Computed values

- AlCo8Sc3 (R3m): r²SCAN Bader volume averaged over Sc sites 10.5 Å³, Bader volume averaged over Co sites 14.7 Å³, Bader volume averaged over Al sites 11.6 Å³
- ZrMn2Pt9 (P4/mmm): r²SCAN Bader volume averaged over Zr sites 11.2 Å³, Bader volume averaged over Mn sites 9.7 Å³, Bader volume averaged over Pt sites 17.1 Å³
- InWTi6 (R-3m): r²SCAN Bader volume averaged over Ti sites 13.7 Å³, Bader volume averaged over W sites 30.4 Å³, Bader volume averaged over In sites 28.7 Å³
- Pt2MnTi (P4/mmm): r²SCAN Bader volume averaged over Ti sites 9.3 Å³, Bader volume averaged over Mn sites 10.9 Å³, Bader volume averaged over Pt sites 19.5 Å³
- ThPb3Tl2Te6 (C2/m): r2SCAN+rVV10 Bader volume averaged over Tl sites 30.5 Å³, Bader volume averaged over Pb sites 28.5 Å³, Bader volume averaged over Th sites 24.9 Å³, Bader volume averaged over Te sites 42.2 Å³
- Y4CaS4 (C2/m): r²SCAN Bader volume averaged over Ca sites 12.6 Å³, Bader volume averaged over Y sites 20.9 Å³, Bader volume averaged over S sites 28.1 Å³
- Ni2CoV (I-4m2): r²SCAN Bader volume averaged over V sites 9.2 Å³, Bader volume averaged over Co sites 11.5 Å³, Bader volume averaged over Ni sites 11.6 Å³
- Al2Zn15Ba2 (R-3m): r²SCAN Bader volume averaged over Ba sites 24.7 Å³, Bader volume averaged over Zn sites 16.8 Å³, Bader volume averaged over Al sites 15.6 Å³